{"compound": "Cu3AsSe4", "space_group": "No. 215", "method": "GGA-PBEsol", "volume per atom [Å^3/atom]": 21}
{"compound": "SrCaAg2", "space_group": "Fm-3m", "method": "HSE", "remark": "without LO-TO splitting", "ω_max(Γ) [cm⁻¹]": 156}
{"compound": "PbBi2S4", "space_group": "No. 166", "method": "rVV10", "me* [m0]": 0.21}
{"compound": "Hf2V3Ni", "space_group": "No. 166", "method": "GGA-PBEsol", "volume per atom [Å^3/atom]": 15}